Within r²SCAN, Ag3HfS4Tl in #215 is found to have an E_form of -0.72 eV/atom.

Within SevenNet-l3i5 (machine-learned potential), La3TaSe7 in Cmcm is found to have an E_form of -1.57 eV/atom.

Within SevenNet-0+D3(BJ) (machine-learned potential), Ge2In3O14Sr3Ta in #150 is found to have an E_form of -2.34 eV/atom.

Within HSE, Bi5InSr2 in #139 (started as I4/mmm) is found to have an E_form of -0.46 eV/atom.

BiIn2LaTe4 in #10 was studied in PET-OMat-S (machine-learned potential), where its E_form equals -0.65 eV/atom.

Br2Pb3Te2 in #12 was studied in GGA-PBEsol, where its E_form equals -0.62 eV/atom.

KNaRbSb in #187 was studied in SCAN, where its E_form equals -0.51 eV/atom.

Ba3Se6Ta in #12 was studied in LDA, where its E_form equals -1.45 eV/atom.

KTaF6 in R-3m was studied in AM05 (remark: doubtful: it includes the strain energy of another functional's geometry), where its E_form equals -3.20 eV/atom.

In the lab, Ni2B (tetragonal, I4/mcm) shows a formation enthalpy of -63.8 kJ/mol (298 K). Within GGA-PBEsol, Ni2B in P63/mmc is found to have an E_form of -0.14 eV/atom.

Al4CCa4N3P4 in #107 was studied in r²SCAN (remark: doubtful: it includes the strain energy of another functional's geometry), where its E_form equals -0.52 eV/atom.

ordered Cu2HfTe2.5S0.5 in #8 was studied in GGA-PBEsol, where its E_form equals -0.54 eV/atom.

SiTaW in #189 was studied in LAK (remark: doubtful: it includes the strain energy of another functional's geometry), where its E_form equals -0.41 eV/atom.

Fe7Ni3 in #12 was studied in r²SCAN (remark: doubtful: it includes the strain energy of another functional's geometry), where its E_form equals 0.03 eV/atom.

Within GGA-PBEsol, monoclinic Co2NiSe4 in #12 is found to have an E_form of -0.35 eV/atom.

Within GGA-PBEsol, Tl2MnF6 in P-3m1 is found to have an E_form of -2.18 eV/atom.

Pb2Sn2HgS5 in Cm (Cm order with 38% unlike pairs) was studied in SevenNet-0 (machine-learned potential), where its E_form equals -0.40 eV/atom.

Bi2Cu2In in #11 was studied in PET-OMat-S (machine-learned potential), where its E_form equals 0.12 eV/atom.

ordered MnSe0.5Te0.5 in #59 was studied in rSCAN (remark: not the ground state; doubtful: it includes the strain energy of another functional's geometry), where its E_form equals -0.64 eV/atom.

ordered Ta0.5Nb0.5Pt7 in #2 was studied in SevenNet-0 (machine-learned potential), where its E_form equals -0.39 eV/atom.

Se4VY in #88 was studied in revTPSS (remark: doubtful: it includes the strain energy of another functional's geometry), where its E_form equals -0.96 eV/atom.

BaFeO6Se in #149 was studied in HSE, where its E_form equals -1.47 eV/atom.

SnGeS2Se2 in Cm was studied in LDA (remark: doubtful: it includes the strain energy of another functional's geometry), where its E_form equals -0.30 eV/atom.

AsP2Se2 in #12 was studied in SOGGA (remark: doubtful: it includes the strain energy of another functional's geometry), where its E_form equals 0.05 eV/atom.

C17H15PO4 in #1 was studied in r²SCAN+D3(BJ), where its E_form equals -0.27 eV/atom.

Within PET-OMAD-S (machine-learned potential), MoTa7 in #123 is found to have an E_form of -0.04 eV/atom.

Ag3SO4F in P-43m was studied in HSE, where its E_form equals -1.03 eV/atom.

Within GGA-PBEsol, Ti3FeO6 in Cmc21 is found to have an E_form of -2.64 eV/atom.

Co6AlGaSi4 in P6/mmm was studied in LDA (remark: doubtful: it includes the strain energy of another functional's geometry), where its E_form equals -0.47 eV/atom.

Within BLYP, Ca6SnSiO2 in P4/mmm (remark: doubtful: it includes the strain energy of another functional's geometry) is found to have an E_form of -1.62 eV/atom.

CuMgScZn in #215 was studied in HSE (remark: doubtful: it includes the strain energy of another functional's geometry), where its E_form equals -0.21 eV/atom.

Within BEEF-vdW, Co2Fe3Mn3Pd2 in #99 is found to have an E_form of -0.01 eV/atom.